Computed values

According to ωB97M-V//ωB97X-D3(BJ), the gas-phase dissociative ionization e⁻ + Cr(CO)4(NMe3) → Cr(CO)3(NMe3)⁺ + CO + 2 e⁻ (remark: not checked against measurements; far from the other functionals; a ground state's spin is unsure) has a thermochemical threshold energy at 0 K of 6.85 eV.
According to r2SCAN meta-GGA, interstitial Fe in BN [F-43m] (charge +1, 1 unpaired electron) (remark: rough, as an atom is too loosely held to be harmonic) has a stretching force constant between Fe and N (the 5th nearest N) of 12.1 eV/Å² and a stretching force constant between Fe and N (the 6th nearest N) of 10.8 eV/Å².
According to r2SCAN meta-GGA, an additional lithium atom in the amorphous Ti$_{47}$N$_{33}$O$_{20}$ matrix (initial guess: largest voids, structure relaxed, mean across sites) (remark: not checked against measurements; a learned potential made the glass) has a solution energy (against bulk Li) of -0.68 eV.
At the r2SCAN+rVV10 level, initially bare rutile GeO2(110), after replacing 5.6 O per nm² by 2 Br each (1.07 nm² cell) (remark: a rebuilt layer, which a real surface needn't reach; from a provisional projection; sensitive to the slab's thickness) shows a mean ICOHP of the intact back bonds to O before the modification (surface Ge bonded to 1 Br of the added atoms) of -4.57 eV and a mean ICOHP of the intact back bonds to O after the modification (surface Ge bonded to 1 Br of the added atoms) of -7.61 eV.
According to r2SCAN molecular dynamics, one impact of a neutral 5 eV Cl atom on fluorinated monoclinic HfO$_2$(-111) at a coverage of 18.3 F nm⁻² (perpendicular incidence, target point 0.1 Å from the highest Hf, line 0.54 Å from F lying 1.8 Å above the top and 0.10 Å from Hf lying at the top, substrate at 0 K) (remark: the total energy wasn't well conserved; the error in the total energy is over a tenth of the energy lost; one trajectory, not a mean) has a kinetic energy of the atoms that stay (at the run's end, after 637 fs) of 1.27 eV, a gain in potential energy (at the run's end, after 637 fs) of 1.12 eV and an energy carried off by the damping that stands for the surrounding solid (at the run's end, after 637 fs) of 2.73 eV.
According to r2SCAN+rVV10, the band of the antisymmetric N-C stretch of CH3 bonded to N (3 modes per cell) at the reacting site after the step Zn-O-H* + Hf(NMe2)4 → Zn-O-Hf(NMe2)3* + HNMe2 (earlier: ZnMe2 binds at O-H and loses Me as CH4, then H2O replaces the grafted group's Me with OH, releasing CH4) on Q³ α-cristobalite SiO$_2$(101) surface (4.9 SiOH nm⁻²) (cell area 1.6 nm²) (remark: such values missed their lab check in r2SCAN+rVV10; the product may have lower forms) has a harmonic wavenumber of the band's lowest mode of 1147 cm-1, a harmonic wavenumber of the band's highest mode of 1177 cm-1, a harmonic wavenumber (as seen by a field normal to the surface) of 1175 cm-1 and a harmonic wavenumber (as seen by a field parallel to the surface) of 1162 cm-1.
According to r2SCAN meta-GGA, an interstitial Ni atom in phosphosilicate glass with P/Si ratio 1/8 (energetically preferred site of each cell, arithmetic mean over cells) (remark: not checked against measurements; the glass is a bond-switching model) has a transition level above valence band (+2/+1) of 1.56 eV, a transition level above valence band (+1/0) of 3.36 eV and a transition level above valence band (0/-1) of 3.97 eV.
At the r2SCAN+rVV10 level, reconstructed fluorinated h-La$_2$O$_3$(0001) with F, after adsorption of 3.3 HF per nm² (1.20 nm² surface cell) (remark: a rebuilt layer, which a real surface needn't reach; from a provisional projection) shows a mean H-O ICOHP (added H bonded to 1 O) of -9.39 eV and a mean H-O bond order ICOBI (added H bonded to 1 O) of 0.81.